HSE06 predicts that Pb<sub>Ga</sub> in Zr<sub>5</sub>Co<sub>2</sub>Ga intermetallic (space group I4/mcm, no. 140) (1 in 4) has a D(E) averaged from about 0.4 eV below to about 0.4 eV above E<sub>F</sub> of 0.741 states/eV per atom.
LDA predicts that Cl<sub>Te</sub> in Hf<sub>6</sub>FeTe<sub>2</sub> (hafnium iron telluride) (space group P31m, no. 157) (1 in 6) has a D(E) averaged from about 0.4 eV below to about 0.4 eV above E<sub>F</sub> of 0.755 states/eV per atom.
HSE06 gives V<sub>Si</sub><sup>0</sup> (site 3 of 4) in TiNi<sub>3</sub>Si<sub>4</sub> (titanium nickel silicide) (space group Pm, no. 6) (32-atom cell) a D(E) averaged from about 0.4 eV below to about 0.4 eV above E<sub>F</sub> of 0.372 states/eV per atom.
SOGGA predicts that CaFe<sub>2</sub>Al<sub>3</sub> intermetallic (space group Cmcm, no. 63) has a D(E) averaged from about 0.4 eV below to about 0.4 eV above E<sub>F</sub> of 0.706 states/eV per atom, a spin polarization around the Fermi energy of -24.66 % and a largest atomic spin magnetic moment of 1.553 Bohr magnetons.
HISS gives a neutral vanadium-on-iron antisite defect in V<sub>6</sub>MoFe intermetallic (space group Pm-3, no. 200) (32-atom cell) a D(E) averaged from about 0.4 eV below to about 0.4 eV above E<sub>F</sub> of 0.793 states/eV per atom.
PBEsol predicts that TaNb<sub>3</sub>AsP<sub>3</sub> (space group Cm, no. 8) has a D(E) averaged from about 0.4 eV below to about 0.4 eV above E<sub>F</sub> of 0.238 states/eV per atom.
r2SCAN gives Pd<sub>Sc</sub><sup>0</sup> in Mg<sub>2</sub>Sc<sub>2</sub>Pd intermetallic (space group I4/mmm, no. 139) (25-atom cell) (remark: doubtful: the average over energy may be far from the value at the Fermi level itself, and can even change the other way) a D(E) averaged from about 0.4 eV below to about 0.4 eV above E<sub>F</sub> of 0.609 states/eV per atom.
HSE06 predicts that Ge<sub>C</sub> (site 4 of 6) in Ta<sub>4</sub>NbV<sub>3</sub>C<sub>8</sub> (tantalum niobium vanadium carbide) (space group Pmm2, no. 25) (1 in 16) has a D(E) averaged from about 0.4 eV below to about 0.4 eV above E<sub>F</sub> of 0.273 states/eV per atom.
HSE06 predicts that a neutral Al-on-Zr antisite in Zr3Co2PdAl3 (space group P31m) (27-atom cell) has a D(E) averaged from about 0.4 eV below to about 0.4 eV above E<sub>F</sub> of 0.426 states/eV per atom.
TPSS predicts that Sn<sub>Ga</sub> in Mg<sub>2</sub>Cu<sub>3</sub>Ga intermetallic (space group P6<sub>3</sub>/mmc, no. 194) (25% Sn) (remark: doubtful) has a D(E) averaged from about 0.4 eV below to about 0.4 eV above E<sub>F</sub> of 0.283 states/eV per atom.
vdW-DF3-opt2 predicts that a neutral Ga-on-Hf antisite (site 1 of 2) in Hf2GaN (space group R3m) (28-atom cell) has a D(E) averaged from about 0.4 eV below to about 0.4 eV above E<sub>F</sub> of 0.353 states/eV per atom.
rev-vdW-DF2 gives Bi substituting for S (site 2 of 2) in TaW3S2Se6 (space group P3m1) (1 in 6) a D(E) averaged from about 0.4 eV below to about 0.4 eV above E<sub>F</sub> of 0.345 states/eV per atom.
r2SCAN+SOC gives Mg<sub>W</sub> in hexagonal WC (space group P-6m2, no. 187) (2.78% Mg) a D(E) averaged from about 0.4 eV below to about 0.4 eV above E<sub>F</sub> of 0.200 states/eV per atom.
PBEsol predicts that Si<sub>Ni</sub> in hexagonal close-packed Ni (1 in 36) has a D(E) averaged from about 0.4 eV below to about 0.4 eV above E<sub>F</sub> of 1.573 states/eV per atom, a spin polarization around the Fermi energy of -63.89 % and a largest atomic spin magnetic moment of 0.687 Bohr magnetons.
r2SCAN+SOC predicts that Bi<sub>Sb</sub> in Au<sub>2</sub>In<sub>2</sub>SnSb (gold indium tin antimonide) (space group P-4m2, no. 115) (1 in 4) has a D(E) averaged from about 0.4 eV below to about 0.4 eV above E<sub>F</sub> of 0.376 states/eV per atom.
BEEF-vdW gives Au<sub>Cu</sub> in Nb<sub>5</sub>Cu<sub>4</sub>Si<sub>4</sub> (niobium copper silicide) (space group I4/m, no. 87) (25% Au) a D(E) averaged from about 0.4 eV below to about 0.4 eV above E<sub>F</sub> of 0.358 states/eV per atom.
PBEsol predicts that Ti<sub>3</sub>Mo<sub>2</sub>Co intermetallic (space group P4/mmm, no. 123) has a D(E) averaged from about 0.4 eV below to about 0.4 eV above E<sub>F</sub> of 1.091 states/eV per atom, a spin polarization around the Fermi energy of -0.50 % and a largest atomic spin magnetic moment of 0.203 Bohr magnetons.
HSE06 predicts that Au<sub>Pd</sub> (next to 3 Al and 8 Mg) in Mg<sub>4</sub>Pd<sub>2</sub>GaAl intermetallic (space group P-6m2, no. 187) (1 in 8) (remark: doubtful) has a D(E) averaged from about 0.4 eV below to about 0.4 eV above E<sub>F</sub> of 0.218 states/eV per atom.
optPBE-vdW gives Si<sub>Ga</sub> in Ti<sub>6</sub>Ga<sub>2</sub>C (titanium gallium carbide) (space group Fm-3m, no. 225) (1 in 8) a D(E) averaged from about 0.4 eV below to about 0.4 eV above E<sub>F</sub> of 1.079 states/eV per atom and a largest atomic spin magnetic moment of 0.186 Bohr magnetons.
PBEsol predicts that Al<sub>Ge</sub> in Sc<sub>4</sub>Ge<sub>2</sub>O (space group I4/mmm, no. 139) (1 in 10) has a D(E) averaged from about 0.4 eV below to about 0.4 eV above E<sub>F</sub> of 0.754 states/eV per atom.
HSE06 predicts that V<sub>Ti</sub><sup>0</sup> (13-fold site) in HfTi<sub>3</sub>N (hafnium titanium nitride) (space group Pmn2<sub>1</sub>, no. 31) (30-atom cell) has a D(E) averaged from about 0.4 eV below to about 0.4 eV above E<sub>F</sub> of 0.523 states/eV per atom.
r2SCAN+SOC gives a neutral B vacancy in TiMoB4 (space group P6/mmm) (24-atom cell) a D(E) averaged from about 0.4 eV below to about 0.4 eV above E<sub>F</sub> of 0.294 states/eV per atom.
LDA predicts that Sn<sub>In</sub><sup>0</sup> (site 1 of 4) in Au<sub>5</sub>Ag<sub>3</sub>In<sub>6</sub>Sn<sub>2</sub> intermetallic (space group Pmm2, no. 25) (32-atom cell) has a D(E) averaged from about 0.4 eV below to about 0.4 eV above E<sub>F</sub> of 0.321 states/eV per atom.
HSEsol predicts that Ba<sub>3</sub>Ru<sub>2</sub>BiO<sub>9</sub> (barium ruthenium bismuth oxide) (space group P-3m1, no. 164) has a D(E) averaged from about 0.4 eV below to about 0.4 eV above E<sub>F</sub> of 0.443 states/eV per atom.
LDA predicts that Hf<sub>2</sub>Ti<sub>2</sub>Se<sub>7</sub>Te (space group Pm, no. 6) has a D(E) averaged from about 0.4 eV below to about 0.4 eV above E<sub>F</sub> of 0.350 states/eV per atom.
r2SCAN+D3(BJ)-ATM+SOC gives PtCu6Zn (space group P4/mmm) a D(E) averaged from about 0.4 eV below to about 0.4 eV above E<sub>F</sub> of 0.281 states/eV per atom.
r2SCAN predicts that Sc substituting for Zr in ZrNbAl4 (space group F-43m) (1 in 4) has a D(E) averaged from about 0.4 eV below to about 0.4 eV above E<sub>F</sub> of 0.359 states/eV per atom.
r2SCAN+rVV10 gives Hf3Ta4C7 (space group P-1) a D(E) averaged from about 0.4 eV below to about 0.4 eV above E<sub>F</sub> of 0.255 states/eV per atom.
HSE06 predicts that Sc substituting for Au in Au (space group Im-3m) (1 in 32) has a D(E) averaged from about 0.4 eV below to about 0.4 eV above E<sub>F</sub> of 0.227 states/eV per atom.
BEEF-vdW predicts that Rh<sub>Sn</sub><sup>0</sup> in RhSn<sub>4</sub> intermetallic (space group C2/m, no. 12) (30-atom cell) has a D(E) averaged from about 0.4 eV below to about 0.4 eV above E<sub>F</sub> of 0.460 states/eV per atom.
r2SCAN predicts that Sc<sub>5</sub>Sb<sub>2</sub>P<sub>2</sub>Se (space group C2/m, no. 12) has a D(E) averaged from about 0.4 eV below to about 0.4 eV above E<sub>F</sub> of 0.257 states/eV per atom and a mixing enthalpy with respect to I4/m Sc<sub>5</sub>Sb<sub>4</sub>Se and I4/m Sc<sub>5</sub>P<sub>4</sub>Se of 51.26 meV per atom.
WC predicts that Ga<sub>3</sub>AlN<sub>2</sub>As<sub>2</sub> (space group P1, no. 1) (remark: doubtful: the average over energy may be far from the value at the Fermi level itself, and can even change the other way) has a D(E) averaged from about 0.4 eV below to about 0.4 eV above E<sub>F</sub> of 0.094 states/eV per atom.